| formula | system | theory | remark | reaction energy ΔE for taking up the ligand [eV] |
|---|---|---|---|---|
| GaN(0001), with three F for every four top Ga atoms | reaction Ga(CH3)* + F* + CH4(g) → Ga(CH3)2* + HF(g) at a top Ga atom (originally bonded to 3 N and 3 F), periodic surface cell, 1.40 nm² in area | RPBE//r²SCAN+rVV10 | not checked against measurements; a state may be metastable; the polar slab has an unscreened field | 2.96 |
| CoCl2(10-14) | reaction Co(NMe3)* + NMe3(g) → Co(NMe3)2* at a top Co atom (originally bonded to 5 Cl), 1.49 nm² cell | r²SCAN+rVV10 | not checked against measurements | -0.36 |
| fluorinated α-Al2O3 (0001) surface with an F coverage of 15.3 nm⁻² | reaction Al(Me2amd)2* + F* + H(Me2amd)(g) → Al(Me2amd)3* + HF(g) (Me2amd = N,N'-dimethylacetamidinate) at a top Al atom (originally bonded to 3 O and 3 F), periodic surface cell, 1.37 nm² in area | ωB97M-V//r²SCAN+rVV10 | not checked against measurements; a state may be metastable | 2.04 |
| AlN(0001), with three F for every four top Al atoms | reaction AlCl2* + F* + HCl(g) → AlCl3* + HF(g) at a top Al atom (originally bonded to 3 N and 3 F), periodic surface cell, 1.33 nm² in area | rev-vdW-DF2//r²SCAN+rVV10 | not checked against measurements; the polar slab has an unscreened field | 0.02 |
| (0001) surface of LaF3 | reaction La(CH3COO)2* + F* + CH3COOH(g) → La(CH3COO)3* + HF(g) at a top La atom (originally bonded to 9 F), periodic surface cell, 1.33 nm² in area | HSE06-D3(BJ)//r²SCAN+rVV10 | not checked against measurements | -0.25 |
| α-AlF3(11-20) | reaction Al(CH3)* + F* + Al(CH3)3(g) → Al(CH3)2* + AlF(CH3)2(g) at a top Al atom (originally bonded to 5 F), 1.39 nm² cell | ωB97M-V//r²SCAN+rVV10 | not checked against measurements; a state may be metastable | 1.24 |
| bare (-111) surface of monoclinic ZrO2 | reaction Zr(HCOO)2* + HCOOH(g) → Zr(HCOO)3* + H* (on O) at a top Zr atom (originally bonded to 6 O), periodic surface cell, 1.33 nm² in area | rev-vdW-DF2//r²SCAN+rVV10 | not checked against measurements; a state may be metastable | -1.48 |
| β-Si3N4(0001) with 6.0 F and 6.0 NH per nm² | reaction Si* + F* + Al(CH3)3(g) → Si(CH3)* + AlF(CH3)2(g) at a top Si atom (originally bonded to 3 N and 1 F), 1.50 nm² cell | ωB97M-V//r²SCAN+rVV10 | not checked against measurements | -0.43 |
| chlorine-terminated m-HfO2(-111) with a Cl surface density of 9.2 nm⁻² | reaction Hf* + Cl* + CH3SH(g) → Hf(SCH3)* + HCl(g) at a top Hf atom (originally bonded to 4 O and 3 Cl), periodic surface cell, 1.31 nm² in area | HSE06-D3(BJ)//r²SCAN+rVV10 | not checked against measurements; includes the strain of a crowded layer; may include a rearrangement of the surface | 0.07 |
| amorphous HfOF2 (a-HfOF2) | reaction HfCl2* + F* + SiCl4(g) → HfCl3* + SiFCl3(g) at a top Hf atom (originally bonded to 6 F), periodic surface cell, 1.39 nm² in area | rev-vdW-DF2//r²SCAN+rVV10 | not checked against measurements; one site of one small amorphous model | -0.16 |
| (010) surface of YF3 | reaction Y(acac)2* + F* + Hacac(g) → Y(acac)3* + HF(g) at a top Y atom (originally bonded to 8 F), periodic surface cell, 1.66 nm² in area | HSE06-D3(BJ)//r²SCAN+rVV10 | not checked against measurements; a state may be metastable | 0.48 |
| (110)-oriented rutile SnO2 with a bare surface | reaction Sn* + Hacnac(g) → Sn(acnac)* + H* (on O) (acnac = 4-iminopent-2-en-2-olate) at a top Sn atom (originally bonded to 5 O), periodic surface cell, 1.29 nm² in area | rev-vdW-DF2//r²SCAN+rVV10 | not checked against measurements; sensitive to the slab's thickness | -2.51 |
| amorphous SiO2 with 4.1 F per nm² | reaction Si* + F* + H2(g) → SiH* + HF(g) at a top Si atom (originally bonded to 3 O and 1 F), 1.45 nm² cell | HSE06-D3(BJ)//r²SCAN+rVV10 | not checked against measurements; one patch of a glass that a learned potential made | 1.27 |
| amorphous HfF4 | reaction Hf* + F* + HCOOH(g) → Hf(HCOO)* + HF(g) at a top Hf atom (originally bonded to 6 F), 1.39 nm² cell | r²SCAN+rVV10 | not checked against measurements; one site of one small amorphous model | -0.37 |
| β-Ga2O3 (010), clean surface | reaction Ga* + Hacac(g) → Ga(acac)* + H* (on O) at a top Ga atom (originally bonded to 3 O), periodic surface cell, 1.37 nm² in area | rev-vdW-DF2//r²SCAN+rVV10 | not checked against measurements; the surface is metastable, as it has a lower form | -2.82 |
| (100) face of β-ZrF4 | reaction ZrH3* + F* + SiH4(g) → ZrH4* + SiH3F(g) at a top Zr atom (originally bonded to 6 F), periodic surface cell, 1.54 nm² in area | r²SCAN+rVV10 | not checked against measurements | 1.08 |